First-principles data

Crystal; Symmetry; Theory; Result
rhombohedral yttrium rhodium hydride (YRhH6); R-3m; SevenNet-0 (machine-learned potential); "C44 13.32 GPa; ν_H 0.382; polycrystalline longitudinal sound velocity 4.575 km s⁻¹; transverse sound velocity v_t of the polycrystalline aggregate 2.000 km s⁻¹; Debye temperature (elastic) 325.1 K"
BaNiGa; P63/mmc; MACE-MPA-0 (machine-learned potential); "C44 14.68 GPa; ν_H 0.370; polycrystalline longitudinal sound velocity 3.049 km s⁻¹; transverse sound velocity v_t of the polycrystalline aggregate 1.383 km s⁻¹; Debye temperature (elastic) 156.8 K"
tetragonal Sr-Ca-Au compound Sr2CaAu; P4mm; SevenNet-0 (machine-learned potential); "C44 5.67 GPa; ν_H 0.345; polycrystalline longitudinal sound velocity 2.635 km s⁻¹; transverse sound velocity v_t of the polycrystalline aggregate 1.281 km s⁻¹; Debye temperature (elastic) 127.9 K"
tetragonal Hf-Ti-Ag compound HfTiAg; P4/nmm; MACE-MPA-0 (machine-learned potential); "C44 67.45 GPa; ν_H 0.328; polycrystalline longitudinal sound velocity 4.135 km s⁻¹; transverse sound velocity v_t of the polycrystalline aggregate 2.090 km s⁻¹; Debye temperature (elastic) 261.6 K"
Cd6MgS7; R3m; PET-MAD-S 1.6 (machine-learned potential); "C44 13.06 GPa; ν_H 0.384; polycrystalline longitudinal sound velocity 4.276 km s⁻¹; transverse sound velocity v_t of the polycrystalline aggregate 1.859 km s⁻¹; Debye temperature (elastic) 213.8 K"
TaIrCo; P63/mmc; MACE-MPA-0 (machine-learned potential); "C44 113.0 GPa; ν_H 0.317; polycrystalline longitudinal sound velocity 5.401 km s⁻¹; transverse sound velocity v_t of the polycrystalline aggregate 2.795 km s⁻¹; Debye temperature (elastic) 386.1 K"
ScTi3Sb2P2; P3m1; PET-OMat-S (machine-learned potential); "C44 93.46 GPa; ν_H 0.258; polycrystalline longitudinal sound velocity 5.818 km s⁻¹; transverse sound velocity v_t of the polycrystalline aggregate 3.324 km s⁻¹; Debye temperature (elastic) 412.7 K"
Cd4S3Te; P3m1; Stillinger-Weber (force field); "C44 30.94 GPa; ν_H 0.255; polycrystalline longitudinal sound velocity 4.389 km s⁻¹; transverse sound velocity v_t of the polycrystalline aggregate 2.517 km s⁻¹; Debye temperature (elastic) 277.9 K"
Y2PtAg; Fm-3m; optPBE-vdW; "C44 32.76 GPa; ν_H 0.343; polycrystalline longitudinal sound velocity 3.865 km s⁻¹; transverse sound velocity v_t of the polycrystalline aggregate 1.890 km s⁻¹; Debye temperature (elastic) 223.5 K"
trigonal InGa5As3Sb3; P3m1; PET-MAD-S 1.6 (machine-learned potential); "C44 29.52 GPa; ν_H 0.253; estimated Vickers hardness (empirical correlation) 4.882 GPa; polycrystalline longitudinal sound velocity 4.241 km s⁻¹; transverse sound velocity v_t of the polycrystalline aggregate 2.438 km s⁻¹; Debye temperature (elastic) 269.4 K"
trigonal BaLuO6Br; P312; MACE-MPA-0 (machine-learned potential); "C44 21.30 GPa; ν_H 0.341; polycrystalline longitudinal sound velocity 4.237 km s⁻¹; transverse sound velocity v_t of the polycrystalline aggregate 2.082 km s⁻¹; Debye temperature (elastic) 275.5 K"
rhombohedral MgAl2SiO6; R-3; MACE-MPA-0 (machine-learned potential); "C44 100.6 GPa; ν_H 0.230; polycrystalline longitudinal sound velocity 10.12 km s⁻¹; transverse sound velocity v_t of the polycrystalline aggregate 5.993 km s⁻¹; Debye temperature (elastic) 943.9 K"
hexagonal niobium ruthenium aluminum nitride (Nb4RuAlN2); P-6m2; PET-MAD-S 1.6 (machine-learned potential); "C44 61.08 GPa; ν_H 0.321; polycrystalline longitudinal sound velocity 6.303 km s⁻¹; transverse sound velocity v_t of the polycrystalline aggregate 3.239 km s⁻¹; Debye temperature (elastic) 450.1 K"
cubic sodium gold chloride (Na2AuCl); Fm-3m; DFT (PBEsol); "C44 2.15 GPa; ν_H 0.372"
tetragonal K2PBr5; I4mm; SevenNet-l3i5 (machine-learned potential); "C44 4.67 GPa; ν_H 0.270; polycrystalline longitudinal sound velocity 2.255 km s⁻¹; transverse sound velocity v_t of the polycrystalline aggregate 1.265 km s⁻¹; Debye temperature (elastic) 127.5 K"
tetragonal ordered Mg0.5Cd0.5Te; I-42d; PET-OMAD-S (machine-learned potential); "C44 15.96 GPa; ν_H 0.367; polycrystalline longitudinal sound velocity 3.296 km s⁻¹; transverse sound velocity v_t of the polycrystalline aggregate 1.510 km s⁻¹; Debye temperature (elastic) 156.7 K"